DFT results

We ran r2SCAN on Hf5N2 (R-3m, no. 166) and found that its crystal density is 13.24 g/cm³, its formation energy with respect to competing phases is 47 meV atom⁻¹, its E_coh per atom is 7.05 eV per atom and its D(E_F) is 0.86 per eV per atom.

We ran r2SCAN on Ni4GaGe3 (Pmc21, no. 26) and found that its crystal density is 8.20 g/cm³, its formation energy with respect to competing phases is 20 meV atom⁻¹, its E_coh per atom is 4.41 eV per atom and its D(E_F) is 0.40 per eV per atom.

When Er2SnC (P63/mmc, no. 194) is calculated with r2SCAN, the crystal density is 8.96 g/cm³, the formation energy with respect to competing phases is 15 meV atom⁻¹ and the D(E_F) is 0.31 per eV per atom.

When Ir (Fm-3m) is measured, the density is 22.56 g/cm³ (at STP) and the cohesive energy is 159.9 kcal/mol, or 6.934 eV per atom (heat of atomization). We ran r2SCAN on fcc Ir (Fm-3m) and found that its crystal density is 22.47 g/cm³, its formation energy with respect to competing phases is 0 meV atom⁻¹, its E_coh per atom is 7.12 eV per atom and its D(E_F) is 0.87 per eV per atom.

We ran r2SCAN on YAu2Zn9 (I41/amd, no. 141) and found that its crystal density is 9.27 g/cm³, its formation energy with respect to competing phases is -2 meV atom⁻¹, its E_coh per atom is 2.33 eV per atom and its D(E_F) is 0.23 per eV per atom.

When antiperovskite Fe3GaC is calculated with OFR2, the crystal density is 7.78 g/cm³ and the D(E_F) is 0.60 per eV per atom.

We ran r2SCAN+rVV10 on α-SrAl2O4 (non-spin-polarized) and found that its crystal density is 3.60 g/cm³ and its E_coh per atom is 6.33 eV per atom.

In experiments on ZrV2O7 (Pa-3), the density is 3.0223 g/cm³ (cubic, ceramic, 300 K, XRD Rietveld refinement). We ran r2SCAN+U on cubic ZrV2O7 (Pa-3, no. 205) and found that its crystal density is 2.86 g/cm³ and its formation energy with respect to competing phases is -33 meV atom⁻¹.

We ran r2SCAN+rVV10 on CdSn2Bi2 (I4/mmm, no. 139) and found that its crystal density is 7.39 g/cm³, its formation energy with respect to competing phases is 267 meV atom⁻¹, its E_coh per atom is 2.40 eV per atom and its D(E_F) is 0.34 per eV per atom.

When Ti3Nb2Mo (C2/m, no. 12) is calculated with r2SCAN, the crystal density is 6.90 g/cm³, the formation energy with respect to competing phases is 27 meV atom⁻¹, the E_coh per atom is 5.45 eV per atom and the D(E_F) is 1.21 per eV per atom.

We ran r2SCAN on Ti4WC5 (R-3m) and found that its crystal density is 7.11 g/cm³, its formation energy with respect to competing phases is 48 meV atom⁻¹, its E_coh per atom is 7.27 eV per atom and its D(E_F) is 0.20 per eV per atom.

When Hg2CdTeSe2 (Cmc21, no. 36) is calculated with r2SCAN+rVV10, the crystal density is 7.20 g/cm³, the formation energy with respect to competing phases is 43 meV atom⁻¹ and the E_coh per atom is 2.12 eV per atom.

As measured, MgSe (phase not stated) has a density of 4.21 g/cm³ and a cohesive energy of 662 kJ/mol, or 3.43 eV per atom (heats of formation). When wurtzite MgSe (P63mc, no. 186) is calculated with r2SCAN, the crystal density is 3.27 g/cm³, the formation energy with respect to competing phases is -730 meV atom⁻¹ and the E_coh per atom is 3.60 eV per atom.

We ran r2SCAN on YbAuIn (P-62m, no. 189) and found that its crystal density is 11.66 g/cm³, its formation energy with respect to competing phases is -43 meV atom⁻¹ and its E_coh per atom is 3.42 eV per atom.

As measured, Ba2PCl (R-3m) has a density of 4.01 g/cm³ (anti-α-NaFeO2 type). When Ba2PCl (R-3m, no. 166) is calculated with r2SCAN, the crystal density is 3.98 g/cm³, the formation energy with respect to competing phases is -53 meV atom⁻¹ and the E_coh per atom is 4.15 eV per atom.

When LiHo3Ge2O8F2 (C2/c, no. 15) is calculated with HSE06, the crystal density is 6.92 g/cm³ and the formation energy with respect to competing phases is 2 meV atom⁻¹.